DFT results

amorphous ternary oxide containing indium and zinc in a mole ratio of 5 to 1, In atom (bonded to 5 O; 3.59 Å from the defect) at an O vacancy holding one H (charge +1; as H on metal; the missing O was bonded to 1 In and 2 Zn; nearest metals In at 1.8 Å, Zn at 2.1 Å, Zn at 2.7 Å, In at 3.6 Å and In at 3.6 Å) by HSE06 on r²SCAN geometries (remark: such values missed their lab check, which had only other elements; a learned potential made the glass) -> indium-115 quadrupolar coupling C_Q 170 MHz
the gas-phase dissociation Ru(CO)2(PH3) → Ru(CO)(PH3) + CO by ωB97M-V//ωB97X-D3(BJ) (remark: not checked against measurements; unsure, as CCSD(T) disagrees; a ground state's spin is unsure) -> dissociation energy at 0 K 1.64 eV